Simulation summary

At the DFT (r2SCAN) level, zinc beryllium sulfide (ZnBeS2) (Pmc21) shows a highest electromechanical coupling k² in the thickness-shear mode of 0.1 %, a maximum effective transverse piezoelectric coefficient e31,f of 0.06 C/m2 and a highest piezoelectric harvester figure of merit of 0.05 GPa.

At the r2SCAN and HSE06 level, CuP3O9 (Cc) shows a highest electromechanical coupling k² in the thickness-shear mode of 0.3 %, a maximum effective transverse piezoelectric coefficient e31,f of 0.15 C/m2 and a highest piezoelectric harvester figure of merit of 0.39 GPa.